| formula | symmetry | case | method | specific surface energy [J m⁻²] |
|---|---|---|---|---|
| AlSb | F-43m | (110) surface, 11.0 Å film | rVV10 | 0.69 |
| Fe2SbAsS2 | P-1 | (010)-oriented surface, 10.8 Å film | MACE-MPA-0 (machine-learned potential) | 0.91 |